According to r2SCAN ΔSCF on r2SCAN+rVV10 geometries, a surface Ru atom (bonded to 2 H and 9 Ru; level with the adsorbate-free surface's top heavy atom) beside intact adsorbed Zr(NMe2)4 on H_fcc/Ru(0001) at θ_H = 1 (0.99 nm⁻² coverage) (remark: its lab check passed, but had no case like this; partly dissociated, with a bond stretched by over 18%; a bond of the surface opens) has a Ru 3d5/2 BE (vs. EF, one-point calibration to experiment) of 279.70 eV, a ΔEB(Ru 3d5/2) relative to the substrate line of -0.30 eV, an initial-state term of ΔEB(Ru 3d5/2) relative to the substrate line of -0.24 eV and a relaxation contribution to the Ru 3d5/2 chemical shift with respect to the substrate peak of -0.06 eV.

According to PBEsol ΔSCF on r2SCAN+rVV10 geometries, a surface Ru atom (bonded to 6 Al and 4 Ru, and to Cl and Al of the adsorbate; 0.1 Å above the adsorbate-free surface's top heavy atom; one of 2 alike) beside intact adsorbed AlCl3 on RuAl(110) (clean surface) (1.00 nm⁻² coverage) (remark: its lab check passed, but had no case like this; its calibration, in a metal, may not carry over; at best metastable, as a reacted form is lower) has a Ru 3d5/2 BE (vs. EF, one-point calibration to experiment) of 278.82 eV.